Simulation summary

Al7As3Bi4 (R3m) by GGA-PBEsol → volume 28 A^3/atom
CoTi3Hf3SeS (P-6), +0.8% biaxial strain parallel to (0001) by HSE → volume 16 A^3/atom
Al2CrNb3Ge2 (P3m1) by GGA-PBEsol (remark: not the ground state) → volume 16 A^3/atom
C8H18N2Te4 (C2/m) by rVV10 → volume 13 A^3/atom